DFT results

Calculations on Ti6Se5O [P-62m] with LAK (remark: doubtful: it includes the strain energy of another functional's geometry) yield a ΔE_mix vs. P-6m2 TiO and P-6m2 TiSe of 169.1 meV atom⁻¹.